{"compound": "gaseous Al(CH2SiMe3)Cl", "system": "name: chloro(trimethylsilylmethyl)aluminium", "method": "ωB97M-V//ωB97X-D3(BJ)", "remark": "not checked against measurements", "adiabatic ionization energy (the cation is rearranged) [eV]": 6.14}
{"compound": "cubic C", "space_group": "Fd3̄m", "system": "full screw dislocation, b = 1/2⟨110⟩, ξ ∥ ⟨110⟩, most favourable core geometry identified, periodic array of dipoles with cores spaced 10 Å", "method": "HSE06 on r2SCAN geometries", "remark": "not checked against measurements; a split core, whose energy depends on the cell; the lowest structure's cores lie off even spacing, which raises its energy a little", "line energy (core and elastic parts) [eV/Å]": 3.168}
{"compound": "4H-SiC", "system": "titanium on the silicon site adjacent to oxygen on the carbon site (Ti_Si–O_C), 4H polytype, charge 0, Cs symmetry, atom: the defect's O, with 2 Si and 1 Ti as neighbours", "method": "r2SCAN", "remark": "the ground state's spin is unsure", "on-site force constant (stiffest axis, with all other atoms held) [eV/Å²]": 32.2, "on-site force constant (middle axis, with all other atoms held) [eV/Å²]": 18.0, "on-site force constant (softest axis, with all other atoms held) [eV/Å²]": 5.98}
{"compound": "gaseous LaH(NHMe)2", "system": "name: hydridobis(methylamido)lanthanum", "method": "binary-encounter-Bethe (BEB) theory on Hartree-Fock orbitals with an ωB97M-V threshold", "remark": "not checked against measurements; Hartree-Fock's electronic state may differ from DFT's", "electron-impact ionization rate coefficient (Maxwellian electrons, kT = 2 eV) [m³/s]": 1.1e-15, "electron-impact ionization rate coefficient (Maxwellian electrons, kT = 3 eV) [m³/s]": 6.4e-15, "electron-impact ionization rate coefficient (Maxwellian electrons, kT = 5 eV) [m³/s]": 3.2e-14, "electron-impact ionization rate coefficient (Maxwellian electrons, kT = 10 eV) [m³/s]": 1.4e-13}
{"compound": "a shorted capacitor of tetragonal (P4mm) PbTiO3 (001) between Pt(001) electrodes", "system": "17 cation planes thick, ending in PbO, at -1% biaxial strain, fcc Pt strained to fit the film, abrupt single-domain model, planes counted from the interface that the polarization points away from", "method": "r2SCAN+rVV10", "remark": "not checked against measurements", "out-of-plane polar cation-anion offset in cation plane 1 [Å]": 0.50, "out-of-plane polar cation-anion offset in cation plane 2 [Å]": 0.37, "out-of-plane polar cation-anion offset in cation plane 3 [Å]": 0.51, "out-of-plane polar cation-anion offset in cation plane 4 [Å]": 0.38, "out-of-plane polar cation-anion offset in cation plane 5 [Å]": 0.51, "out-of-plane polar cation-anion offset in cation plane 6 [Å]": 0.38}
{"compound": "ring cleavage of cyclo[SiSiSi]* to give SiSiSi* on the (101̄5) facet of Ru", "method": "r2SCAN+rVV10//rev-vdW-DF2", "remark": "the same calculation in rev-vdW-DF2 missed its lab check; an adsorbate's atoms are at most weakly bonded to each other", "activation barrier from the adsorbed reactant [eV]": 1.04}
{"compound": "single Au adatom at a close-packed step on vicinal Mo(110)", "method": "r2SCAN+rVV10", "remark": "the slab's magnetism may be an artefact", "distance to the nearest Mo atom (at the step's foot) [Å]": 2.66, "Bader charge (at the step's foot) [e]": -0.72, "magnitude of its Hirshfeld spin moment (at the step's foot) [μB]": 0.00}
{"compound": "amorphous InGaZnO_x (In/Ga/Zn molar ratio 2/1/1)", "system": "In atom (bonded to 5 O and 1 H; to 5 O without the defect; 2.28 Å from the defect) at an O vacancy holding two H (charge 0; as two H on metals; the missing O was bonded to 3 In and 1 Zn; nearest metals In at 2.0 Å, In at 2.2 Å, In at 2.3 Å, Zn at 3.1 Å and Ga at 3.6 Å)", "method": "r2SCAN", "remark": "such values missed their lab check, which had only other elements; a learned potential made the glass", "quadrupole coupling C_Q of ¹¹⁵In [MHz]": 217, "field-gradient asymmetry η": 0.53}
{"compound": "Ca-doped, O-deficient tetragonal ZrO₂ (P42/nmc) with Ca on 6.25% of cation sites and compensating vacancies on 3.12% of O sites", "system": "unstressed, disorder represented by a single Zr₃₀Ca₂O₆₂ quasirandom cell", "method": "r2SCAN", "remark": "the same calculation in r2SCAN+rVV10 missed its lab check; the polar phase is strongly distorted", "energy relative to the polar Pca21 phase [meV per formula unit]": -19.2}
{"compound": "Mo3Si", "space_group": "Pm-3n", "system": "F trapped at a vacancy of Mo, F next to 3 Mo and 3 Si, including the vacancy's formation, F taken from HF with release of H2, removed Mo referred to the pure element", "method": "r2SCAN", "remark": "not checked against measurements", "solution energy (without zero-point energy) [eV]": 3.71, "solution energy (with zero-point energy) [eV]": 3.64}
{"compound": "gaseous GaCl⁺", "system": "doublet, cation of: gallium monochloride", "method": "ωB97X-D3(BJ)", "Ga-Cl distance [Å]": 2.081}
{"compound": "an isolated pair of neutral Ne and Mn atoms", "system": "lowest electronic state found, relative to the separate atoms", "method": "scalar-relativistic PBE0", "remark": "not checked against measurements", "interaction energy (0.4 Å apart) [eV]": 1021.2, "interaction energy (0.45 Å apart) [eV]": 715.2, "interaction energy (0.5 Å apart) [eV]": 510.9, "interaction energy (0.6 Å apart) [eV]": 279.1, "interaction energy (0.7 Å apart) [eV]": 167.3, "interaction energy (0.8 Å apart) [eV]": 108.0}
{"compound": "NH3 adsorbed on bare GaP(110)", "system": "coverage 0.80 per nm², intact", "method": "r2SCAN+rVV10", "remark": "this method missed its lab check", "adsorption energy (negative if bound) [eV]": -1.47}
{"compound": "CH₃NHCH on the Al/Co-terminated (110) surface of CoAl", "method": "RPBE//rev-vdW-DF2", "remark": "the same calculation in rev-vdW-DF2 missed its lab check; some starts fell apart, so it may be short-lived", "formation energy (against CH4(g), NH3(g) and H2(g)) [eV]": 2.69}
{"compound": "La-doped monoclinic Hf₀.₅Zr₀.₅O₂ (P21/c) with La on 6.25% of cation sites and charge-compensating vacancies on 1.56% of O sites", "system": "unstressed, disorder represented by a single Hf₁₅Zr₁₅La₂O₆₃ quasirandom cell", "method": "r2SCAN+rVV10", "mean Born effective charge of La [e]": 4.32, "mean Born effective charge of Hf [e]": 5.16, "mean Born effective charge of Zr [e]": 5.23, "mean Born effective charge of O [e]": -2.61}
{"compound": "gas-phase dissociative electron attachment e⁻ + Ta(O)Me2 → TaMe2 + O⁻", "method": "CCSD(T)//ωB97X-D3(BJ)", "remark": "not checked against measurements; spin-contaminated", "thermochemical threshold energy at 0 K [eV]": 6.96}
{"compound": "fluorinated β-Ga₂O₃ (010) surface with an F coverage of 11.6 nm⁻²", "system": "reaction Ga* + F* + CH3COOH(g) → Ga(CH3COO)* + HF(g) at a top Ga atom (originally bonded to 3 F and 2 O), surface unit cell of 1.37 nm²", "method": "r2SCAN+rVV10", "remark": "not checked against measurements; the surface is metastable, as it has a lower form", "reaction energy of the ligand's uptake [eV]": -1.18}
{"compound": "asymmetric Σ3 (552)//(112) tilt boundary about [11̄0] in BCC Fe", "method": "PBEsol", "remark": "the same calculation in r2SCAN missed its lab check; the boundary has opposed moments", "grain boundary energy [J/m²]": 1.848}
{"compound": "H-terminated Si(100)-(2×1) (one H per dimer atom)", "system": "band of the Si-H stretch of SiH bonded to three Si (4 modes per cell) at the reacting site before the step Si-H* + RuCp2 → Si-Ru(C5H5)* + CpH, 1.2 nm² supercell", "method": "rev-vdW-DF2", "mean length of the stretching bonds [Å]": 1.505}
{"compound": "isolated neutral O–W atom pair", "system": "lowest electronic state found, relative to the separated-atom limit", "method": "scalar-relativistic MP2", "remark": "not checked against measurements", "interaction energy (0.2 Å apart) [eV]": 9266.3, "interaction energy (0.3 Å apart) [eV]": 3678.9, "interaction energy (0.35 Å apart) [eV]": 2449.9, "interaction energy (0.4 Å apart) [eV]": 1680.9, "interaction energy (0.45 Å apart) [eV]": 1189.5, "interaction energy (0.5 Å apart) [eV]": 861.9}
{"compound": "tetragonal Hf₂PdSb₃", "space_group": "P4̄m2", "system": "r2SCAN-optimized geometry", "method": "HSE06", "ballistic conductance per area (across the (001) plane) [×10¹⁵ S/m²]": 0.156, "ballistic conductance per area (across the (100) plane) [×10¹⁵ S/m²]": 0.459, "ballistic conductance per area (across the (110) plane) [×10¹⁵ S/m²]": 0.406, "ballistic conductance per area (across the (101) plane) [×10¹⁵ S/m²]": 0.427, "ballistic conductance per area (across the (111) plane) [×10¹⁵ S/m²]": 0.391}
{"compound": "half-Heusler NiZnSb", "system": "r2SCAN-optimized geometry", "method": "LAK", "mean Fermi velocity [×10⁵ m/s]": 9.21}
{"compound": "gaseous AlH(CF3)", "system": "name: hydrido(trifluoromethyl)aluminium", "method": "r2SCAN-D4//ωB97X-D3(BJ)", "remark": "not checked against measurements", "vertical ionization energy [eV]": 8.61, "adiabatic ionization energy (the cation is rearranged) [eV]": 6.32, "vertical electron affinity [eV]": 1.21, "adiabatic electron affinity [eV]": 1.68, "anion vertical detachment energy [eV]": 2.02}
{"compound": "Si₄O₅N₂-on-silicon system with (001) substrate orientation", "system": "interstitial O (charge 0; 0.9 Å into the Si from the interface; nearest its centre are O at 0.0 Å, Si at 1.6 Å and Si at 1.6 Å) in a stack", "method": "PBEsol on HSE06 geometries", "remark": "atoms' shifts narrowly missed their lab check; one small model of the interface", "initial-state Si 2p binding-energy shift caused by the defect (one atom 1.6 Å from the defect's centre, the lower in value of 2 sorts there) [eV]": -0.11, "initial-state Si 2p binding-energy shift caused by the defect (one atom 1.6 Å from the defect's centre, the higher in value of 2 sorts there) [eV]": 0.36, "initial-state O 1s binding-energy shift caused by the defect (one atom 2.6 Å from the defect's centre) [eV]": -0.13, "initial-state O 1s binding-energy shift caused by the defect (one atom 2.7 Å from the defect's centre) [eV]": -0.07, "initial-state Si 2p binding-energy shift caused by the defect (one atom 3.0 Å from the defect's centre) [eV]": -0.18, "initial-state O 1s binding-energy shift caused by the defect (one atom 3.1 Å from the defect's centre) [eV]": -0.05}